First-principles data

The reaction Br* + H* → HBr(g) (recombinative desorption) at the two atoms of one dimer (Ge-Br and Sn-H) on otherwise Cl-passivated Ge(001)-2×1 surface (surface cell area 2.56 nm²) was studied in RPBE//r²SCAN+rVV10 (remark: not checked against measurements), where its reaction energy (to the separated products) equals 0.85 eV, its reaction energy (to the adsorbed products, before desorption) equals 0.75 eV and its desorption energy of the gaseous product equals 0.09 eV.

Within RPBE//rev-vdW-DF2, breakdown of CH3N(CH)NH2 already adsorbed on tungsten (110) into CH3NCH* and NH2* (remark: not checked against measurements) is found to have a reaction energy (each species adsorbed separately) of -2.41 eV.

The reaction SbH3(g) → SbH2* + H* (dissociative adsorption) at two neighbouring atoms of a step's edge (bare Si and bare Si) on otherwise H-covered Si(001)-2×1 with unrebonded SB steps (4.73 nm² cell) was studied in r²SCAN+rVV10 (remark: not checked against measurements), where its reaction energy (from the separated reactants to the product) equals -2.71 eV.

Within RPBE//rev-vdW-DF2, the RhCl(CO)2* + B* → Rh(CO)2* + BCl* step on the (100) surface of Rh (remark: this method puts whole depositions too far uphill) is found to have a reaction energy (each species adsorbed separately) of -0.05 eV.

SiHOCH(CH3)2(a) → SiOCH(CH3)2(a) + H(a) on Ti5Si3(0001)-Si/Ti was studied in rev-vdW-DF2 (remark: not checked against measurements; the program warned about an electronic state), where its reaction energy (each species adsorbed separately) equals -0.59 eV.

the reaction HI* → H* + I* on Si-terminated Mo3Si(110) precovered with 6.7 I per nm² (1.35 nm² surface supercell) was studied in r²SCAN+rVV10//rev-vdW-DF2 (remark: not checked against measurements), where its reaction energy (each species adsorbed separately) equals -0.18 eV.

SiBr(a) → Br(a) + Si(a) on the Mo5Si3(110) surface terminated by Si was studied in RPBE//rev-vdW-DF2 (remark: not checked against measurements), where its reaction energy (each species adsorbed separately) equals -0.10 eV.

the surface reaction ZrF4* + AlI2* → AlFI2* + ZrF3* on Al-terminated D0_23-ZrAl3(110) was studied in RPBE//rev-vdW-DF2 (remark: this method puts whole depositions too far uphill), where its reaction energy (each species adsorbed separately) equals 0.37 eV.

the NiSi(010) surface step CH3CH(ad) → CH3C(ad) + H(ad) (Ni/Si-terminated, cell edges b < a < c) was studied in RPBE//rev-vdW-DF2 (remark: not checked against measurements), where its reaction energy (each species adsorbed separately) equals 0.29 eV.

The reaction F* + H* → HF(g) (recombinative desorption) at facing atoms of two dimer rows (Ge-F and Ge-H) on otherwise H-passivated Ge(001)-2×1 surface (surface cell area 2.56 nm²) was studied in r²SCAN+rVV10 (remark: not checked against measurements; a state with two lone dangling bonds may have a lower, spin-polarized form), where its reaction energy (to the separated products) equals 2.08 eV, its reaction energy (to the adsorbed products, before desorption) equals 1.81 eV and its desorption energy of the gaseous product equals 0.27 eV.

Within RPBE//rev-vdW-DF2, AlH(CH3)2Cl* → AlH(CH3)2* + Cl* on the Al-terminated NiAl(100) surface (remark: this method puts whole depositions too far uphill; a bond is so stretched that an adsorbate may be little more than its pieces) is found to have a reaction energy (each species adsorbed separately) of -0.24 eV.

Within RPBE//rev-vdW-DF2, the reaction Al(hfac)I* → AlI* + hfac* on Al/Cu-terminated θ-CuAl2(101) (hfac: hexafluoroacetylacetonate) (remark: this method puts whole depositions too far uphill; the surface itself rearranges) is found to have a reaction energy (each species adsorbed separately) of 0.95 eV.

Within PBE0-D3(BJ) on r²SCAN+rVV10 geometries, the reaction Zn-O + CH3OH → Zn-OCH3 + H-O of one molecule with one Zn-O bond in non-crystalline InGaZnO4 (lowest located in a site search for this bond type) (remark: the same calculation in r2SCAN+rVV10 missed its lab check on reaction energies; a learned potential made the glass; the search is unsure in glasses with a metal; the attacked bond doesn't fully break) is found to have a reaction energy (from the free gas and the empty glass, negative if favourable) of 0.31 eV.

the surface reaction Si2H6(ads) + F(ads) → SiH3SiH2(ads) + HF(ads) on Mo(110) bearing 7.1 preadsorbed F per nm² (1.12 nm² surface supercell) was studied in r²SCAN+rVV10//rev-vdW-DF2 (remark: not checked against measurements; the layer rearranges into a higher form than its reference, and a lower one may exist; an adsorbate has partly split; an adsorbed state may be short-lived; it may split as it lands), where its reaction energy (each species adsorbed separately) equals 1.28 eV.

The reaction Si-C + HBr → Si-Br + H-C of one molecule with one Si-C bond in carbon-bridged OSG (SiCOH) with bridging CH2:O = 1:3 (model Si32C16O48H32) (3 typical bonds, averaged) was studied in rev-vdW-DF2 on r²SCAN+rVV10 geometries (remark: the same calculation in r2SCAN+rVV10 missed its lab check on reaction energies; the glass is a bond-switching model), where its reaction energy (from the free gas and the empty glass, negative if favourable) equals 0.38 eV.

Within RPBE//rev-vdW-DF2, C2H4* → CH2CH* + H* on η2-CuAl(001) (Al/Cu-terminated, axis convention b < c < a) (remark: not checked against measurements) is found to have a reaction energy (each species adsorbed separately) of 0.92 eV.

Within rev-vdW-DF2, the reaction H2* + Cl* → HCl* + H* on Si-terminated C54-TiSi2(111) precovered with 10.3 Cl per nm² (1.36 nm² surface supercell) (remark: not checked against measurements; the surface itself rearranges; the layer rearranges into a lower form than its reference; an adsorbed state may be short-lived; the layer has a lower arrangement that the search missed; may include a further rebuilding of the surface) is found to have a reaction energy (each species adsorbed separately) of 0.24 eV.

Within r²SCAN+rVV10, the reaction Si-O + HBr → Si-Br + H-O of one molecule with one Si-O bond in non-crystalline HfSiO4 (at a representative 1.63 Å Si–O bond, attacked Si coordinated by 4 O, leaving O by 1 Si and 1 Hf, Si–O–Hf angle 137°) (remark: this method missed its lab check on reaction energies; a learned potential made the glass; other bonds change too; the search is unsure in glasses with a metal; the molecule splits at another bond first) is found to have a reaction energy (from the free gas and the empty glass, negative if favourable) of 0.82 eV.

the reaction Hf(NH3)CpCl* → Hf(NH2)CpCl* + H* on Hf/N-terminated HfN(100) was studied in rev-vdW-DF2 (remark: this method puts whole depositions too far uphill), where its reaction energy (each species adsorbed separately) equals -1.65 eV.

the dissociation step *CH2CCHC → *CH2C + *CHC on C/Ir(111) with 3.9 C atoms per nm² already on the surface (1.03 nm² surface supercell) was studied in RPBE//rev-vdW-DF2 (remark: not checked against measurements; the layer rearranges into a higher form than its reference, and a lower one may exist; the search may have missed a lower arrangement of the layer), where its reaction energy (each species adsorbed separately) equals 0.57 eV.

The ligand transfer F* + AlH(CH3)2 → H* + AlF(CH3)2, which hands H to a top La atom (originally bonded to 9 F) on LaF3(0001) (surface unit cell of 1.33 nm²) was studied in r²SCAN+rVV10 (remark: not checked against measurements; other bonds change too), where its reaction energy (from the separated reactants to the separated products) equals 0.51 eV, its reaction energy (from the separated reactants to the adsorbed products, before desorption) equals -1.23 eV and its desorption energy of the gaseous product equals 1.74 eV.

Within RPBE//rev-vdW-DF2, the reaction AlH(CH3)2* → AlH(CH3)* + CH3* on Al-terminated RuAl(100) precovered with 6.5 CH3 per nm² (1.07 nm² surface supercell) (remark: this method puts whole depositions too far uphill; the layer rearranges into a higher form than its reference, and a lower one may exist) is found to have a reaction energy (each species adsorbed separately) of 0.42 eV.

the reaction SiH2CH3* → SiHCH3* + H* on Si-terminated HfSi(210) (axes b < c < a) was studied in RPBE//rev-vdW-DF2 (remark: not checked against measurements), where its reaction energy (each species adsorbed separately) equals 0.16 eV.

The etch step (*O)2SiF2 + HCl(g) + NH3(g) → (*O)SiClF2 + *OH + NH3(g) (HCl breaking the Si-O back bond, with NH3 as the proton's relay; once the site has reacted with 1 HF) on amorphous SiO2 surface bearing 4.1 OH per square nanometer (reacting Si: initial d(Si-F) = 1.57, 1.58 Å, d(Si-O) = 1.60, 1.61 Å, 1.61 Å bond broken, 1.45 nm² supercell) was studied in r²SCAN+rVV10 (remark: not checked against measurements; one patch of a glass that a learned potential made; one site of one small amorphous model; the surface is metastable, as it has a lower form), where its reaction energy (from the separated reactants to the separated products) equals -0.11 eV.

the elementary step Si3H8* → SiH3SiHSiH3* + H* on NiSi2(111) (Si termination) with CH2CHCH2 pre-adsorbed at 5.2 per nm² (1.15 nm² surface supercell) was studied in r²SCAN+rVV10//rev-vdW-DF2 (remark: not checked against measurements; the surface itself rearranges; the layer has a lower arrangement that the search missed; the search may have missed a lower arrangement of the layer), where its reaction energy (each species adsorbed separately) equals 0.06 eV.

Within rev-vdW-DF2, the reaction Ta(cyclo[CCHCHCHCH])(CO)4* → Ta(CO)4* + cyclo[CCHCHCHCH]* on N-terminated ε-TaN(10-11) (remark: this method puts whole depositions too far uphill; an adsorbate's ring lies on the surface, and has nearly left its metal) is found to have a reaction energy (each species adsorbed separately) of -1.35 eV.

dissociation of adsorbed H2 into 2 adsorbed H on Ru(10-15) precovered with 2.4 ethylbenzene per nm² (1.69 nm² cell, PhEt: ethylbenzene) was studied in optB88-vdW//rev-vdW-DF2 (remark: not checked against measurements; an adsorbed state may be short-lived; it may split as it lands), where its reaction energy (each species adsorbed separately) equals -1.05 eV.

Within rev-vdW-DF2, the reaction SiH3N(C(CH3)(NCH3))(CH3)* → Me-amd* + SiH3* on Co/Si-terminated CoSi2(110) (Me-amd: N,N'-dimethylacetamidinate) (remark: not checked against measurements) is found to have a reaction energy (each species adsorbed separately) of -1.59 eV.

the reaction (Cp)* → cyclo[CCHCHCHCH]* + H* on Mo/N-terminated β-Mo2N(001) was studied in RPBE//rev-vdW-DF2 (remark: not checked against measurements), where its reaction energy (each species adsorbed separately) equals -0.14 eV.

Within r²SCAN+rVV10//rev-vdW-DF2, the reaction NiCp(NO)* → Ni(NO)* + (Cp)* on Ni(111) (remark: this method puts whole depositions too far uphill; a ligand is bound by another atom than usual) is found to have a reaction energy (each species adsorbed separately) of -0.04 eV.

Within RPBE//rev-vdW-DF2, the reaction CN* → C* + N* on Al/Co-terminated CoAl(110) precovered with 3.3 I per nm² (0.91 nm² surface supercell) (remark: not checked against measurements) is found to have a reaction energy (each species adsorbed separately) of 0.69 eV.

Within r²SCAN+rVV10, the reaction Al-O + HBr → Al-Br + H-O of one molecule with one Al-O bond in non-crystalline Al2SiO5 (3 typical bonds, averaged) (remark: this method missed its lab check on reaction energies; a learned potential made the glass; the search is unsure in glasses with a metal; many such bonds gave no path; at some sites the attacked bond doesn't fully break; at some sites the search may have missed a lower form) is found to have a reaction energy (from the free gas and the empty glass, negative if favourable) of 1.21 eV.